Calculated properties

The etch step (*O)3Si(OH) + HF(g) + NH3(g) → (*O)2SiF(OH) + *OH + NH3(g) (HF breaking the Si-O back bond, with NH3 as the proton's relay) on amorphous SiO2 with 4.1 OH per nm² (at a site where one Si atom starts bonded to O at 1.60, O at 1.63, O at 1.64, O at 1.64 Å, 1.45 nm² cell) was studied in r2SCAN+rVV10 (remark: not checked against measurements; a better way to the gas may need less; one patch of a glass that a learned potential made; one site of one small amorphous model; the surface is metastable, as it has a lower form), where its E_des of the gaseous product equals 0.72 eV.